Calculated properties

Crystal	Space group	System	Method	Result
AgHg₂GaTe₄	I4̄, #82	-	r2SCAN+rVV10	volume 32.4 Å³ per atom
L12 trinickel silicide	-	-	r2SCAN	volume 10.4 Å³ per atom
AgGa₇Al₈Sb₁₆	P1, #1	-	HSEsol	density 5.03 g/cm³; energy above competing phases 52 meV/atom
Cu₁₈Sc₁₇AlO₃₆	P3̄m1, #164	element: Al	r2SCAN, harmonic	lowest optical phonon at Γ (negative if imaginary) by r2SCAN 53 cm⁻¹; highest phonon at Γ without the LO shift by r2SCAN 749 cm⁻¹; lowest phonon among the waves that double the cell (negative if imaginary) by r2SCAN 32 cm⁻¹; most imaginary phonon (negative, or 0 if there is none) by r2SCAN 0 cm⁻¹; top of the phonon spectrum by r2SCAN 751 cm⁻¹; mean phonon frequency by r2SCAN 338 cm⁻¹
Y6In3O2	I4/mmm	-	r2SCAN	formation energy -1.49 eV per atom
Ti₄Nb₃Al₉	P4/mmm, #123	(101)-oriented surface	r2SCAN	adsorption energy of whole NH3 in r2SCAN -1.09 eV
Au₂Sb₃	R3̄m, #166	-	r2SCAN+rVV10	bulk modulus 76 GPa
Fe₄₇CuGe₁₆	I4/mmm, #139	-	r2SCAN	density 8.11 g/cm³; energy above competing phases 6 meV/atom; cohesive energy 4.52 eV/atom; states at Fermi level 0.36 per eV per atom
NdTa₃O₉	P2₁/m, #11	-	the study of doping limits (r2SCAN, against HSE06's band edges)	n-type doping limit below the conduction-band bottom 0.12 eV; p-type doping limit above the valence-band top 2.17 eV
ScHf₄N₆	Cmcm, #63	-	r2SCAN	bulk modulus 230 GPa
FeIn₂₄As₇Te₂₄	Cm, #8	-	r2SCAN+rVV10	formation energy -0.33 eV per atom
BeAl₂SiN₄	Pc, #7	(010)-oriented surface	r2SCAN+rVV10	semilocal ionisation energy 6.25 eV; semilocal electron affinity 0.55 eV
Mg₈Cd₄Zn₃SnS₁₆	Cm, #8	no spin	r2SCANh	formation energy -1.22 eV per atom
LuAgSe₂	P2₁2₁2₁, #19	-	r2SCAN+rVV10	volume 23.4 Å³ per atom
CePd₇Au₄	P1̄, #2	-	r2SCAN	bulk modulus 156 GPa
LaBiO₃	R3c, #161	-	evGW0	theoretical band gap 4.99 eV